First-principles data

At the r2SCAN+rVV10 level, a Cl atom (bonded to Si) of intact adsorbed SiHCl3 on 0.25 ML O(fcc)/Ir(111)-(2×2) (adsorbate coverage of 0.98 per nm²) (remark: partly dissociated, with a bond stretched by over 18%; at best metastable, as a reacted form is lower) shows a Cl–Si bond length of 2.12 Å and a height h above the top non-H atom of the adsorbate-free slab of 1.9 Å. According to r2SCAN+rVV10, a Cl atom (in ClH2Si; bonded to Si) of the adsorbed product of the step O-H* + SiH2Cl2 → O-SiH2Cl* + HCl on hydroxylated wz-ZnO(0001) (5.6 μ-OH nm⁻²) (adsorbate coverage of 0.92 per nm²) (remark: the slab has an unscreened polarization field; the product may have lower forms) has a Cl–Si bond length of 2.11 Å and a height h above the top non-H atom of the adsorbate-free slab of 1.5 Å. According to r2SCAN+rVV10, a Cl atom (bonded to Si; one of 2 alike) of intact adsorbed Si2Cl6 on clean (110)-oriented RuAl surface (adsorbate coverage of 1.00 per nm²) (remark: at best metastable, as a reacted form is lower) has a Cl–Si bond length of 2.04 Å and a height h above the top non-H atom of the adsorbate-free slab of 5.4 Å. According to r2SCAN+rVV10, a Cl atom (in Cl2HSi; bonded to Si, and to W of the surface) of reacted SiHCl3 (split into Cl2HSi (on W) and Cl (on W)) on bare W(110) (coverage 0.88 per nm²) (remark: other products may be lower) has a Cl–Si bond length of 2.29 Å, an adsorbate–surface Cl–W bond length of 2.58 Å and a height h above the top non-H atom of the adsorbate-free slab of 2.7 Å. According to r2SCAN+rVV10, a Cl atom (bonded to Si of the surface) of reacted AlMe2Cl (split into CH3Al (on N), CH3 (on Si) and Cl (on Si)) on clean β-Si3N4(10-10) surface (adsorbate coverage of 0.76 per nm²) (remark: other products may be lower) has an adsorbate–surface Cl–Si bond length of 2.06 Å and a height h above the top non-H atom of the adsorbate-free slab of 2.4 Å. According to r2SCAN+rVV10, a Cl atom (bonded to Si) of intact adsorbed SiCl4 on pristine NiSi(010) in the Pnma setting with b as the smallest lattice parameter (adsorbate coverage of 0.89 per nm²) (remark: the thin slab distorts; the surface is metastable, as it has a lower form; at best metastable, as a reacted form is lower) has a Cl–Si bond length of 2.05 Å and a height h above the top non-H atom of the adsorbate-free slab of 4.0 Å. At the r2SCAN+rVV10 level, a Cl atom (bonded to Si, and to Al of the surface; one of 2 alike) of intact adsorbed SiH2Cl2 on clean (10-10)-oriented AlN surface (adsorbate coverage of 1.08 per nm²) (remark: at best metastable, as a reacted form is lower) shows a Cl–Si bond length of 2.08 Å, an adsorbate–surface Cl–Al bond length of 2.60 Å and a height h above the top non-H atom of the adsorbate-free slab of 2.4 Å. According to r2SCAN+rVV10, a Cl atom (in Cl2Si; bonded to Si; one of 2 alike) of reacted SiCl2 (inserted into a surface Ge-Si bond) on Si0.5Ge0.5(100)-(2×1) with the dangling bond of every dimer atom saturated by one H (adsorbate coverage of 0.82 per nm²) (remark: one random arrangement of the alloy; other products may be lower) has a Cl–Si bond length of 2.07 Å and a height h above the top non-H atom of the adsorbate-free slab of 2.8 Å. According to r2SCAN+rVV10, a Cl atom (in Cl3Si; bonded to Si, and to Ti of the surface; one of 2 alike) of reacted SiCl4 (split into Cl3Si (on Ti) and Cl (on Ti)) on clean (100)-oriented TiN surface (adsorbate coverage of 0.86 per nm²) (remark: other products may be lower) has a Cl–Si bond length of 2.22 Å, an adsorbate–surface Cl–Ti bond length of 2.66 Å and a height h above the top non-H atom of the adsorbate-free slab of 2.5 Å. At the r2SCAN+rVV10 level, a Cl atom (bonded to Si, and to Rh of the surface; one of 3 alike) of intact adsorbed SiCl4 on bare Rh(111) slab (adsorbate coverage of 1.01 per nm²) (remark: at best metastable, as a reacted form is lower) shows a Cl–Si bond length of 2.03 Å, an adsorbate–surface Cl–Rh bond length of 2.77 Å and a height h above the top non-H atom of the adsorbate-free slab of 2.8 Å. At the PBEsol at r2SCAN's lattice level, a Cl–Sb defect pair (Cl_i–Sb_Si) in diamond cubic silicon (space group No. 227) (q = 0, point group C1) (remark: may depend on the cell's size and k-points) shows a Cl-Si bond distance at the defect site of 2.115 Å. According to r2SCAN+rVV10, a Cl atom (bonded to Si of the surface) of reacted atomic Cl (bonded to the surface, from which CH3 came loose) on amorphous SiO2 with 4.1 Si-CH3 groups/nm² (adsorbate coverage of 0.69 per nm²) (remark: one small patch, and a learned potential made the glass; other products may be lower) has an adsorbate–surface Cl–Si bond length of 2.05 Å and a height h above the top non-H atom of the adsorbate-free slab of -0.6 Å. At the r2SCAN+rVV10 level, a Cl atom (in Cl5Si2; bonded to Si; one of 5 alike) of the adsorbed product of the step O-H* + Si2Cl6 → O-Si(SiCl3)Cl2* + HCl (SiCl3 = trichlorosilyl) on amorphous InGaZnO4 surface with OH at an areal density of 6.9 nm⁻² (adsorbate coverage of 0.86 per nm²) (remark: one small patch, and a learned potential made the glass; the surface is metastable, as it has a lower form; the product may have lower forms) shows a Cl–Si bond length of 2.04 Å and a height h above the top non-H atom of the adsorbate-free slab of 1.7 Å. At the r2SCAN+rVV10 level, a Cl atom (in Cl3Si; bonded to Si) of the adsorbed product of the step O-H* + SiCl4 → O-SiCl3* + HCl on hydroxylated monoclinic HfO2(-111), with 2.3 terminal OH and 2.3 bridging OH per nm² (coverage 0.76 per nm²) (remark: the product may have lower forms) shows a Cl–Si bond length of 2.12 Å and a height h above the top non-H atom of the adsorbate-free slab of 2.7 Å. According to r2SCAN+rVV10, a Cl atom (in Cl3Si; bonded to Si, and to Al of the surface) of reacted SiCl4 (split into Cl3Si (on Al and O) and Cl (on Al)) on bare α-Al2O3 (0001) substrate (adsorbate coverage of 0.73 per nm²) (remark: other products may be lower) has a Cl–Si bond length of 2.14 Å, an adsorbate–surface Cl–Al bond length of 2.41 Å and a height h above the top non-H atom of the adsorbate-free slab of 2.4 Å. At the r2SCAN+rVV10 level, a Cl atom (in Cl2Si; bonded to Si) of reacted SiCl4 (split into Cl2Si (on O and Ru) and 2 × Cl (on Ru)) on Ru(0001) with one hcp-bound O atom per four top-layer Ru atoms (2×2 periodicity) (adsorbate coverage of 0.99 per nm²) (remark: other products may be lower) shows a Cl–Si bond length of 2.04 Å and a height h above the top non-H atom of the adsorbate-free slab of 2.6 Å.